First-principles data

Compound  System  Method  Remark  Result
clean Mo(110) surface  reaction HexSH → C6H13* + S* + H* (in which further bonds part too; HexSH = hexanethiol), A = 1.12 nm² per cell  r²SCAN+rVV10  crowded by its periodic images  Bader atomic charge of the C atom taking part in the reaction, at the transition state -0.20 e; Bader atomic charge of the S atom taking part in the reaction, at the transition state -0.53 e
otherwise H-covered 4H-SiC(000-1)  reaction H2(g) + Cl* → H* + HCl(g) (exchange with a surface group; the two bonds swap partners) at a surface C atom, H adsorbed on a neighbouring C atom, 0.98 nm² slab cell  r²SCAN+rVV10  -  Bader atomic charge Q(C) of the reacting atom in the transition-state structure -2.01 e; Bader atomic charge Q(Cl) of the reacting atom in the transition-state structure -0.67 e
Ru(0001) clean surface  reaction Me* → CH2* + H* (ligand's decomposition on a metal; following CH4 → Me* + H), A = 1.01 nm² per surface cell  r²SCAN+rVV10  -  Bader atomic charge Q(C) of the reacting atom in the transition-state structure -0.46 e; Bader atomic charge Q(H) of the reacting atom in the transition-state structure -0.05 e
amorphous SiO2 with 4.1 OH/nm²  reaction [C6H14Si]H* + RuO4 → [C6H14Si]ORuO2(OH)* at a full inhibitor layer of butyl(dimethylamino)dimethylsilane (bound by SiMe2(nBu)(NMe2) + H* → SiC6H15* + C2H7N; 2.1 per nm²), less one molecule per cell,, A = 1.45 nm² per cell  r²SCAN+rVV10  one patch of a glass that a learned potential made; the slab has a lower form  Bader atomic charge of the C atom taking part in the reaction, at the transition state -0.77 e; Bader atomic charge of the H atom taking part in the reaction, at the transition state 0.38 e
clean Cu(111) surface  reaction Mo(NMe2)4 → C8H23MoN4* + H* (by C-H scission; Mo(NMe2)4 = tetrakis(dimethylamido)molybdenum), A = 0.88 nm² per cell  r²SCAN+rVV10  crowded by its periodic images  Bader atomic charge of the C atom taking part in the reaction, at the transition state 0.55 e; Bader atomic charge of the H atom taking part in the reaction, at the transition state -0.20 e
clean TiN(100)  reaction Mo(PhEt)2 → C16H19Mo* + H* (by C-H scission, on the surface's metal atoms; Mo(PhEt)2 = bis(ethylbenzene)molybdenum) at a full inhibitor layer of 3-hexyne (bound by hexyne → C6H9* + ½ H2; 2.8 per nm²), less one molecule per cell,, A = 1.78 nm² per cell  r²SCAN+rVV10  an unconfirmed saddle  Bader atomic charge of the C atom taking part in the reaction, at the transition state -0.28 e; Bader atomic charge of the H atom taking part in the reaction, at the transition state -0.12 e
bare W(110)  reaction C5H14NSi* + H2O → SiMe3(NMe2) + OH* at a full inhibitor layer of (dimethylamino)trimethylsilane (bound by SiMe3(NMe2) → SiC5H14N* + ½ H2; 2.0 per nm²), 1.48 nm² cell  r²SCAN+rVV10  -  Bader atomic charge of the C atom taking part in the reaction, at the transition state -1.25 e; Bader atomic charge of the N atom taking part in the reaction, at the transition state -1.43 e; Bader atomic charge of the O atom taking part in the reaction, at the transition state -1.21 e; Bader atomic charge of the H atom taking part in the reaction, at the transition state 0.48 e
bare Pt(111)  reaction HfCp2Cl2 → C10H9Cl2Hf* + H* (by C-H scission; HfCp2Cl2 = dichlorobis(cyclopentadienyl)hafnium), 1.07 nm² cell  r²SCAN+rVV10  its electronic state is in doubt  Bader atomic charge of the C atom taking part in the reaction, at the transition state -0.25 e; Bader atomic charge of the H atom taking part in the reaction, at the transition state 0.12 e